formula & case & theory & remark & K→H conduction valley energy at fraction 0.25 relative to the conduction band edge (undoped host) [eV] & shift on doping of the conduction valley located 0.25 of the way from K to H relative to the conduction band minimum [eV] & depth of the valence valley at K below the valence band edge in the undoped host [eV] & Δ(E_VBM − E_K) of the valence valley at K on doping [eV] \\
\hline
Sb-doped 2H-WSe₂ (P63/mmc) with 2.08% of Se sites substituted (6.7×10²⁰ cm⁻³) & periodically doped bulk layered solid, neutral dopants, cell held at the pristine r2SCAN+rVV10 size and shape, no spin-orbit interaction & HSE06 on r2SCAN+rVV10 geometries & not checked against measurements & 0.256 & 0.018 & 0.190 & -0.067 \\
Te-doped 2H-MoSe₂ (P63/mmc) with 2.08% of Se sites substituted (6.7×10²⁰ cm⁻³) & periodically doped bulk layered solid, neutral dopants, cell held at the pristine r2SCAN+rVV10 size and shape, no spin-orbit interaction & TASK on r2SCAN+rVV10 geometries & not checked against measurements & 0.032 & 0.031 & 0.330 & -0.010 \\
hexagonal MoSe₂ (2H, P63/mmc) with 6.25% O occupancy of the Se site (2.0×10²¹ O atoms/cm³) & periodically doped bulk layered solid, neutral dopants, cell held at the pristine r2SCAN+rVV10 size and shape, no spin-orbit interaction & TASK on r2SCAN+rVV10 geometries & not checked against measurements & 0.033 & -0.249 & 0.329 & 0.210 \\